{"formula": "orthorhombic MgRu2Si", "sg": "Cmcm", "xc": "r²SCAN", "main component V_zz of the EFG tensor at Mg [×10²¹ V/m²]": -0.62, "η of the EFG at Mg": 0.95, "unsigned quadrupole coupling constant (QCC) of Mg [MHz]": 2.96, "highest-frequency Mg NQR line [MHz]": 0.791, "main component V_zz of the EFG tensor at Ru [×10²¹ V/m²]": 1.19, "η of the EFG at Ru": 0.23}
{"formula": "monoclinic FrMoCl6", "sg": "C2/c", "xc": "HSE", "maximum absolute local magnetic moment on Mo (atomic-sphere integration) [μB]": 0.70}
{"formula": "SrNi4Zn8", "sg": "I4/mmm", "xc": "r²SCAN", "CIELAB lightness L*": 80, "a* coordinate in CIELAB color space": 0.00, "CIELAB b*": 0.00, "CIE 1976 a,b chroma": 1}
{"formula": "orthorhombic ZrIrB4", "sg": "Pbam", "xc": "r²SCAN", "CIELAB lightness L*": 74, "a* coordinate in CIELAB color space": 2, "CIELAB b*": 1, "CIE 1976 a,b chroma": 2}